Simulation summary

1. VTi₃Te₈ in R-3m, No. 166: rVV10 formation energy per atom -0.5 eV/atom
2. AlInN₂ in Pna2₁, No. 33, (010) facet, 13.3 Å thick: r2SCAN surface energy γ 2.0 J/m2
3. Cd₃Se₂Te in P31m, No. 157, antimony substitutional on cadmium (Sb_Cd) (next to 4 Se), 1 of 18 replaced: r2SCAN total magnetic moment per cell 1 Bohr magnetons, largest local spin magnetic moment μ_spin 0.319 Bohr magnetons
4. Ba₄SbTe₂Br in I4/mmm, No. 139, (100) facet, 3.4 Å thick: SCAN (remark: doubtful: it includes the strain energy of another functional's geometry) surface energy γ 0.4 J/m2
5. ZnY₈P₃Te₄ in R-3m, No. 166, neutral phosphorus interstitial (Pᵢ), 32-atom host supercell: HSE06 DOS near EF (about ±0.4 eV) 0.340 states/eV per atom
6. In₃Cu in P2₁/m, No. 11, (010) facet, 15.8 Å thick: r2SCAN+SOC vacuum work function 4.2 eV
7. GaCd₂AgSe₄ in I-42m, No. 121: HLE16 hole eff. mass (directional harmonic avg.) 0.568 m₀
8. scheelite VScO₄, lanthanum substitutional on vanadium (La_V), 1 of 8 replaced: PBEsol energy of substitution 3.3 eV